First-principles data

Calculations on cleavage of chlorine from surface-bound Ta(CH3)3Cl2, with Ta(CH3)3Cl and Cl both staying adsorbed, on Al3Ta(110) terminated by aluminum with rev-vdW-DF2 (remark: this method missed its lab check) yield an energy of the transition state relative to the gas-phase reactant of -0.31 eV.

With ωB97X-D3(BJ), we obtain for gaseous SnOF2 (name: difluorooxotin) a harmonic wavenumber (mode 1 of 6 in ascending order) of 149 cm-1, a harmonic wavenumber (mode 2 of 6 in ascending order) of 162 cm-1, a harmonic wavenumber (mode 3 of 6 in ascending order) of 196 cm-1, a harmonic wavenumber (mode 4 of 6 in ascending order) of 650 cm-1, a harmonic wavenumber (mode 5 of 6 in ascending order) of 660 cm-1 and a harmonic wavenumber (mode 6 of 6 in ascending order) of 858 cm-1.

With HSE06 (partly with r2SCAN force constants) + T-matrix and Boltzmann transport, we obtain for Ge on the P site (GeP) in zinc-blende InP (1×10²⁰ cm⁻³ of defects in the -1 charge state, neglecting phonon-carrier scattering) (remark: the same calculation in r2SCAN missed its lab check on dopants that give free carriers; the defect's scattering is probably a little low) a mean phonon-defect scattering rate from the force-constant change alone (0.5 THz) of 0.0053 ns⁻¹, a mean phonon-defect scattering rate from the force-constant change alone (1 THz) of 0.12 ns⁻¹, a mean phonon-defect scattering rate from the force-constant change alone (1.5 THz) of 2.0 ns⁻¹, a mean phonon-defect scattering rate from the force-constant change alone (2 THz) of 25 ns⁻¹ and a mean phonon-defect scattering rate from the force-constant change alone (3 THz) of 24 ns⁻¹.

With r2SCAN+rVV10, we obtain for a free-standing (100) film of 4 cation layers cut from tetragonal (P42/nmc) ZrO2 (indexed on a 3.6 × 3.6 × 5.2 Å cell, bare) (remark: this method missed its lab check; the film left that phase as it relaxed, and what it became depends on the search) a change from the bulk in the spacing between cation layers 1 and 2 (counted from the surface, mean of both faces) of -38.0 % and a change from the bulk in the spacing between cation layers 2 and 3 (counted from the surface, mean of both faces) of 46.1 %.